Simulation summary

Within r2SCAN, a Si3≡Si• dangling bond near the HfSiO4/Si(001) interface (0.6 Å into the Si from interface 1, the upper (001) face of Si against HfSiO4, total charge 0, reaction: Si• + H2S → Si-SH + H) (remark: one path at one site in one model; the released atom ends up bonded, not free; an end point may not be fully relaxed; not checked against measurements) is found to have an energy of the final state relative to the neutral dangling bond alone and H2S in the gas of 0.60 eV.